Computed values

| Crystal | Symmetry | Case | Method | Remark | Result |
|---|---|---|---|---|---|
| reaction Al(CH3CH(CH2)CH3)(CH3CH(CH3)O)* → Al(CH3CH(CH3)O)* + CH3CH(CH2)CH3* on Al-terminated Al3Ti(110) | - | - | harmonic transition-state theory on rev-vdW-DF2 | this method missed its lab check on barriers | log10 of the forward rate coefficient in s⁻¹ at 200 °C 2.7; log10 of the forward rate coefficient in s⁻¹ at 300 °C 4.5; log10 of the forward rate coefficient in s⁻¹ at 400 °C 5.7; log10 kb (s⁻¹ per site, unit coverages) at 300 °C 11.7 |
| C | Fd-3m | Hf on C's site, net spin 0 μB at charge 0 and 1 μB at charge -1 | hybrid DFT (HSE06) | such values missed their lab check | relaxation energy in charge state 0, from the equilibrium geometry of charge state -1 0.05 eV; Huang–Rhys factor on the q = 0 potential energy surface, starting from the q = -1 structure 2.7; effective harmonic phonon energy of the q = 0 potential energy curve in the 0/-1 configuration coordinate diagram 19 meV; relaxation energy in charge state -1, from the equilibrium geometry of charge state 0 0.64 eV; Huang–Rhys factor on the q = -1 potential energy surface, starting from the q = 0 structure 35; effective harmonic phonon energy of the q = -1 potential energy curve in the 0/-1 configuration coordinate diagram 18 meV |
| gas-phase reaction HfCl(OMe)3 → Hf(OMe)3 + Cl | - | - | a collision-limit estimate on r2SCAN-D4//PBE0-D3(BJ) | not checked against measurements | upper limit of log10 k∞ (k∞ in s⁻¹) at 200 °C -38.0; upper limit of log10 k∞ (k∞ in s⁻¹) at 300 °C -28.1; upper limit of log10 k∞ (k∞ in s⁻¹) at 400 °C -21.1 |
| bare Mo(110) slab | - | bis(cyclopentadienyl)dihydridomolybdenum adsorbed, 1.12 nm² surface unit cell | r2SCAN+rVV10 | the adsorbed molecule has a nearly broken bond | molecular ΔE_ads (negative for binding) -3.60 eV |